bilayer of GaSe-type GaInS2 (S-Ga-In-S from the bottom) on ZrS2 in AbC AbbA stacking, registry given bottom first, anions in caps, strained to a shared lattice constant a
functional: rev-vdW-DF2
remark: not checked against measurements
VBM energy with the top-side vacuum level set to zero: -6.678 eV
E_CBM w.r.t. the vacuum above the top surface: -5.815 eV

a parallel bilayer of CdI2-type ZnBr2 on HfSe2 in AbC BcA stacking, sites lettered from the bottom, anions in capitals, strained to a common lattice
functional: rev-vdW-DF2
remark: not checked against measurements
VBM energy with the top-side vacuum level set to zero: -5.621 eV
E_CBM w.r.t. the vacuum above the top surface: -5.119 eV

GaInS2Se monolayer (α-In2Se3 type, S-Ga-Se-In-S bottom to top), relaxed starting from the polar arrangement, bottom metal 4-fold, top metal 6-fold coordinated
functional: HSE06 on r2SCAN+rVV10 geometries
remark: not checked against measurements; another form is lower than the polar one
valence band edge relative to the vacuum level above the top surface (at 0.17 of the distance from Γ to M): -7.110 eV
E_CBM(Γ) − E_vac (top side): -5.810 eV

bilayer of MoSiGeN4 (N-Si-N-Mo-N-Ge-N from the bottom) on MoSiGeN4 (N-Ge-N-Mo-N-Si-N from the bottom) in AbBcBbA BaAcAaB stacking, stacking listed bottom to top, anions in uppercase
functional: rev-vdW-DF2
remark: not checked against measurements
VBM energy with the top-side vacuum level set to zero: -5.902 eV
E_CBM w.r.t. the vacuum above the top surface: -4.588 eV

a bilayer of GaSe-type GaInS2 (S-Ga-In-S from the bottom) on HfSe2 in AbC BaaB stacking, sites lettered from the bottom, anions in capitals, strained to a common lattice
functional: HSE06 on r2SCAN+rVV10 geometries
remark: not checked against measurements
valence-band maximum (VBM) at Γ vs. vacuum above the slab: -6.479 eV
proportion of the valence-band-edge state localised in layer 1 from the bottom: 100 %
proportion of the valence-band-edge state localised in layer 2 from the bottom: 0.00 %
conduction band minimum at M relative to the top vacuum level: -5.281 eV
layer 1 contribution to the CBM (layers counted from the bottom): 100 %
layer 2 contribution to the CBM (layers counted from the bottom): 0.00 %

a bilayer of SnSSe (Se-Sn-S from the bottom) on SnSSe (S-Sn-Se from the bottom) in AbC BcA stacking, sites lettered from the bottom, anions in capitals
functional: rev-vdW-DF2
remark: not checked against measurements
VBM energy with the top-side vacuum level set to zero: -6.458 eV
E_CBM w.r.t. the vacuum above the top surface: -5.893 eV

bilayer of GaSe-type Ga2SeTe (Te-Ga-Ga-Se from the bottom) on SnSe2 in AbC AbbA stacking, registry given bottom first, anions in caps, strained to a shared lattice constant a
functional: rev-vdW-DF2
remark: not checked against measurements; rough, as the gap is nearly or fully closed
VBM energy with the top-side vacuum level set to zero: -5.444 eV
E_CBM w.r.t. the vacuum above the top surface: -5.445 eV

bilayer of BiTeI (Te-Bi-I from the bottom) on BiTeI (I-Bi-Te from the bottom) in AcB CbA stacking, stacking listed bottom to top, anions in uppercase
functional: optB86b-vdW
remark: not checked against measurements
VBM energy with the top-side vacuum level set to zero: -5.700 eV
E_CBM w.r.t. the vacuum above the top surface: -4.474 eV

4-layer GaSe with AbbA BccB CbbC AccA stacking, stacking listed bottom to top, anions in uppercase
functional: rev-vdW-DF2 with spin-orbit coupling
remark: not checked against measurements
VBM relative to the vacuum level above (at 0.11 of the way from Γ to K): -5.395 eV
proportion of the valence-band-edge state localised in layer 1 from the bottom: 15 %
proportion of the valence-band-edge state localised in layer 2 from the bottom: 35 %
proportion of the valence-band-edge state localised in layer 3 from the bottom: 35 %
proportion of the valence-band-edge state localised in layer 4 from the bottom: 15 %
E_CBM(Γ) − E_vac (top side): -4.387 eV

bilayer of ZrSSe (S-Zr-Se from the bottom) on ZrSSe (Se-Zr-S from the bottom) in AcB AcB stacking, stacking listed bottom to top, anions in uppercase
functional: HSE06 on r2SCAN+rVV10 geometries
remark: not checked against measurements
valence-band maximum (VBM) at Γ vs. vacuum above the slab: -6.465 eV
proportion of the valence-band-edge state localised in layer 1 from the bottom: 50 %
proportion of the valence-band-edge state localised in layer 2 from the bottom: 50 %
conduction band minimum at M relative to the top vacuum level: -5.067 eV
layer 1 contribution to the CBM (layers counted from the bottom): 50 %
layer 2 contribution to the CBM (layers counted from the bottom): 50 %

a bilayer of HfSSe (S-Hf-Se from the bottom) on SnS2 in AbC BcA stacking, sites lettered from the bottom, anions in capitals, strained to a common lattice
functional: LDA
remark: not checked against measurements
VBM energy with the top-side vacuum level set to zero: -5.823 eV
E_CBM w.r.t. the vacuum above the top surface: -5.509 eV

bilayer of H-WSeTe (Te-W-Se from the bottom) on H-WSeTe (Se-W-Te from the bottom) in AbA CbC stacking, stacking listed bottom to top, anions in uppercase
functional: r2SCAN+rVV10
remark: not checked against measurements
valence-band maximum (VBM) at K vs. vacuum above the slab: -5.525 eV
proportion of the valence-band-edge state localised in layer 1 from the bottom: 50 %
proportion of the valence-band-edge state localised in layer 2 from the bottom: 50 %
vacuum-aligned CBM at fractional position 0.58 along Γ→K (top-side vacuum reference): -4.054 eV
layer 1 contribution to the CBM (layers counted from the bottom): 50 %
layer 2 contribution to the CBM (layers counted from the bottom): 50 %

WSe2 multilayer of 6 layers stacked AbA/CaC/BcB/CaC/AbA/BcB from the bottom up, stacking listed bottom to top, anions in uppercase
functional: HSE06 on r2SCAN+rVV10 geometries
remark: not checked against measurements
valence-band maximum (VBM) at Γ vs. vacuum above the slab: -5.306 eV
proportion of the valence-band-edge state localised in layer 1 from the bottom: 2 %
proportion of the valence-band-edge state localised in layer 2 from the bottom: 7 %
proportion of the valence-band-edge state localised in layer 3 from the bottom: 14 %
proportion of the valence-band-edge state localised in layer 4 from the bottom: 30 %
proportion of the valence-band-edge state localised in layer 5 from the bottom: 36 %

an α-In2Se3-type monolayer of Al2S2Se (S-Al-S-Al-Se from the bottom), relaxed from a polar start, fourfold metal below and sixfold above
functional: LDA
remark: not checked against measurements
VBM energy with the top-side vacuum level set to zero: -6.361 eV
E_CBM w.r.t. the vacuum above the top surface: -5.419 eV

bilayer of H-MoSTe (S-Mo-Te from the bottom) in AbA CbC stacking, stacking listed bottom to top, anions in uppercase
functional: LDA
remark: not checked against measurements; rough, as the gap is nearly or fully closed
VBM energy with the top-side vacuum level set to zero: -3.680 eV
E_CBM w.r.t. the vacuum above the top surface: -3.547 eV

vertically stacked bilayer of HfSSe over ZrS2 (HfSSe ordered Se-Hf-S from below) in AbC AbC stacking, registry given bottom first, anions in caps, strained to a shared lattice constant a
functional: r2SCAN+rVV10
remark: not checked against measurements
valence-band maximum (VBM) at Γ vs. vacuum above the slab: -6.116 eV
proportion of the valence-band-edge state localised in layer 1 from the bottom: 0.00 %
proportion of the valence-band-edge state localised in layer 2 from the bottom: 100 %
conduction band minimum at M relative to the top vacuum level: -5.220 eV
layer 1 contribution to the CBM (layers counted from the bottom): 97 %
layer 2 contribution to the CBM (layers counted from the bottom): 3 %

5-layer stack of H-MoTe2 in AbA BcB CaC BcB AbA stacking, stacking listed bottom to top, anions in uppercase
functional: optB86b-vdW
remark: not checked against measurements
VBM energy with the top-side vacuum level set to zero: -4.879 eV
E_CBM w.r.t. the vacuum above the top surface: -4.048 eV

2D SiGeSeTe sheet with the SnS prototype structure, Si and Se on the upper face and Ge and Te on the lower face, polar input structure, geometry optimized
functional: r²SCAN
remark: not checked against measurements; another form is lower than the polar one
VBM energy with the top-side vacuum level set to zero: -5.228 eV
E_CBM w.r.t. the vacuum above the top surface: -3.782 eV

an antiparallel bilayer of Bi2SeTe2 in AbCaB CbAcB stacking, sites lettered from the bottom, anions in capitals
functional: LDA
remark: not checked against measurements
VBM energy with the top-side vacuum level set to zero: -5.233 eV
E_CBM w.r.t. the vacuum above the top surface: -4.757 eV

a parallel bilayer of MoSi2N4 in AbBcBbA BcCaCcB stacking, under a vertical pressure of 1 GPa, sites lettered from the bottom, anions in capitals
functional: HSE06 on r2SCAN+rVV10 geometries
remark: not checked against measurements
valence-band maximum (VBM) at Γ vs. vacuum above the slab: -5.684 eV
proportion of the valence-band-edge state localised in layer 1 from the bottom: 93 %
proportion of the valence-band-edge state localised in layer 2 from the bottom: 7 %
vacuum-aligned CBM at K (top-side vacuum reference): -3.483 eV
layer 1 contribution to the CBM (layers counted from the bottom): 0.00 %
layer 2 contribution to the CBM (layers counted from the bottom): 100 %

6-layer WS2 in the AbA/BcB/AbA/BcB/CaC/AbA stacking order, stacking listed bottom to top, anions in uppercase
functional: HSE06 on r2SCAN+rVV10 geometries
remark: not checked against measurements
valence-band maximum (VBM) at Γ vs. vacuum above the slab: -5.596 eV
proportion of the valence-band-edge state localised in layer 1 from the bottom: 1 %
proportion of the valence-band-edge state localised in layer 2 from the bottom: 7 %
proportion of the valence-band-edge state localised in layer 3 from the bottom: 17 %
proportion of the valence-band-edge state localised in layer 4 from the bottom: 31 %
proportion of the valence-band-edge state localised in layer 5 from the bottom: 33 %

bilayer of GaSe-type Ga2SeTe (Se-Ga-Ga-Te from the bottom) in AbbA BccB stacking, stacking listed bottom to top, anions in uppercase
functional: r2SCAN+rVV10
remark: not checked against measurements
valence-band maximum (VBM) at Γ vs. vacuum above the slab: -5.065 eV
proportion of the valence-band-edge state localised in layer 1 from the bottom: 100 %
proportion of the valence-band-edge state localised in layer 2 from the bottom: 0.00 %
E_CBM(Γ) − E_vac (top side): -3.696 eV
layer 1 contribution to the CBM (layers counted from the bottom): 18 %
layer 2 contribution to the CBM (layers counted from the bottom): 82 %

monolayer GaSe-type AlSe on a polar α-In2Se3-type Ga2Se3 monolayer, GaSe-type AlSe on the polar layer's sixfold side, polar-layer dipole pointing away from it, 1×1 on 1×1, polar layer strained to fit
functional: r2SCAN+rVV10
remark: not checked against measurements
VBM relative to the vacuum level above (at 0.29 of the way from Γ to K): -5.956 eV
proportion of the valence-band-edge state localised in layer 1 from the bottom: 15 %
proportion of the valence-band-edge state localised in layer 2 from the bottom: 85 %
conduction band minimum at M relative to the top vacuum level: -4.775 eV
layer 1 contribution to the CBM (layers counted from the bottom): 98 %
layer 2 contribution to the CBM (layers counted from the bottom): 2 %